Computed values

[rev-vdW-DF2] AlH2(iPr-amd) adsorbed on Al/Cu-terminated η2-CuAl(001) (axes b < c < a), iPr-amd: N,N'-diisopropylacetamidinate: longest aluminum-nitrogen bond length in the adsorbate = 2.07 Å, longest carbon-nitrogen bond length in the adsorbate = 1.50 Å, longest aluminum-hydrogen bond length in the adsorbate = 1.75 Å